DFT results

When substitutional Fe on the Sn site (Fe_Sn) in NbSnS2Se2 (P-3m1) (1 in 4) is calculated with rVV10 (remark: doubtful), the electron spin polarization in an energy window around EF is -24.04 % and the total spin moment ms of the cell is 1.198 Bohr magnetons.

We ran DFT-PBEsol on a FeCoGa(100) slab (I4mm) (5.7 Å film) (remark: doubtful) and found that its electron spin polarization in an energy window around EF is -49.58 %.

We ran r2SCAN+rVV10 on Mn substituting for Pd (10-fold site) in Pd5S2 (P-1) (1 in 20) and found that its electron spin polarization in an energy window around EF is 1.68 %, its total spin moment ms of the cell is 4.388 Bohr magnetons and its maximum spin magnetic moment on a single atom is 4.097 Bohr magnetons.

We ran DFT-PBEsol on Pd substituting for Cu (next to 4 Cr and 8 Pt) in CrPt4Cu3 (C2/m) (1 in 12) (remark: doubtful: the average over energy may be far from the value at the Fermi level itself, and can even change the other way) and found that its electron spin polarization in an energy window around EF is 27.84 %.

When a (110) film of Ti2VSn (about 12 Å thick (on the ordered crystal's own axes), with Si for the outermost Sn) is calculated with BEEF-vdW, the electron spin polarization in an energy window around EF is -14.26 % and the maximum spin magnetic moment on a single atom is 1.431 Bohr magnetons.

When a Fe2NiAs(100) slab (I4/mmm) (7.0 Å film) is calculated with DFT-PBEsol (remark: doubtful), the electron spin polarization in an energy window around EF is -22.03 %.

When Cu3Au-type Ni3In is calculated with DFT-PBEsol (remark: doubtful: the average over energy may be far from the value at the Fermi level itself, and can even change the other way), the electron spin polarization in an energy window around EF is -27.87 %.

We ran DFT-r2SCAN on a neutral H interstitial in Cd4FeOSe4 (I-4) (30-atom cell) and found that its electron spin polarization in an energy window around EF is -84.88 %, its total spin moment ms of the cell is 11.33 Bohr magnetons and its maximum spin magnetic moment on a single atom is 3.348 Bohr magnetons.

We ran DFT (LDA) on Zn substituting for Mg (site 5 of 5) in Mg15Co (P-6m2) (1 in 45) and found that its electron spin polarization in an energy window around EF is -24.03 % and its maximum spin magnetic moment on a single atom is 0.852 Bohr magnetons.

We ran HISS on substitutional Mn on the Mo site (Mn_Mo) (15-fold site) in Mo4Ni3 (Cmmm) (1 in 16) and found that its electron spin polarization in an energy window around EF is 25.44 %, its total spin moment ms of the cell is 13.91 Bohr magnetons and its maximum spin magnetic moment on a single atom is 4.234 Bohr magnetons.

When a ScIrCoSn(110) slab (F-43m) (4.4 Å film) is calculated with r2SCAN+rVV10, the electron spin polarization in an energy window around EF is -2.23 % and the maximum spin magnetic moment on a single atom is 1.456 Bohr magnetons.

When substitutional Al on the Mn site (Al_Mn) in BaMn2PAs (I4mm) (1 in 10) is calculated with DFT-r2SCAN, the electron spin polarization in an energy window around EF is -29.73 %, the total spin moment ms of the cell is 40.78 Bohr magnetons and the maximum spin magnetic moment on a single atom is 4.170 Bohr magnetons.

We ran DFT-r2SCAN on Al substituting for V in MgV2O4 (I41/amd) (1 in 8) and found that its electron spin polarization in an energy window around EF is 20.47 %, its total spin moment ms of the cell is 2 Bohr magnetons and its maximum spin magnetic moment on a single atom is 1.584 Bohr magnetons.

We ran DFT-r2SCAN on Ru substituting for Re in KReBr6 (R-3) (1 in 4) and found that its electron spin polarization in an energy window around EF is 44.24 %.

When the (111) surface of TbB6 (Pm-3m) (7.1 Å film) is calculated with DFT-PBEsol, the electron spin polarization in an energy window around EF is -86.04 % and the maximum spin magnetic moment on a single atom is 5.776 Bohr magnetons.

We ran DFT-PBEsol on Ag substituting for Si in Co3Si (P63/mmc) (1 in 6) and found that its electron spin polarization in an energy window around EF is -50.77 %, its total spin moment ms of the cell is 19.55 Bohr magnetons and its maximum spin magnetic moment on a single atom is 1.193 Bohr magnetons.

We ran DFT-PBEsol on a W2MoVO8(010) slab (Cmmm) (3.4 Å film) (remark: doubtful) and found that its electron spin polarization in an energy window around EF is 34.39 %.

When a substitutional Ag impurity (Ag_Mn) (site 4 of 4) in manganese (I-43m) (1 in 29) is calculated with DFT-r2SCAN (remark: doubtful), the electron spin polarization in an energy window around EF is -9.67 % and the maximum spin magnetic moment on a single atom is 4.012 Bohr magnetons.

When substitutional Ge on the Si site (Ge_Si) (site 2 of 3) in Fe11Si5 (Pm-3m) (1 in 10) is calculated with OFR2 (remark: doubtful: the average over energy may be far from the value at the Fermi level itself, and can even change the other way), the electron spin polarization in an energy window around EF is 41.95 %.

When the (11-20) surface of CoAl5 (P-3m1) (8.4 Å film) is calculated with v2-sregTM, the electron spin polarization in an energy window around EF is -16.84 % and the maximum spin magnetic moment on a single atom is 1.197 Bohr magnetons.

When a MnPdNiGa(100) slab (I-4m2) (3.8 Å film) is calculated with MGGAC (remark: doubtful), the electron spin polarization in an energy window around EF is 6.75 %.

When a RhPt2Zn(10-10) slab (R-3m) (7.9 Å film) is calculated with DFT-r2SCAN (remark: doubtful), the electron spin polarization in an energy window around EF is -8.56 %.

We ran DFT (LDA) on a substitutional vanadium impurity in gamma-nickel (1 in 27) and found that its electron spin polarization in an energy window around EF is -43.01 % and its maximum spin magnetic moment on a single atom is 0.559 Bohr magnetons.

When FeNi7 (I4/mmm) is calculated with DFT-r2SCAN (remark: doubtful: the average over energy may be far from the value at the Fermi level itself, and can even change the other way), the electron spin polarization in an energy window around EF is -68.90 %.